crystal, symmetry, functional, average DOS within approximately ±0.4 eV of the Fermi level [states/eV per atom]
RuCo2PtAl4, Cmmm, hybrid DFT (HSE06), 0.222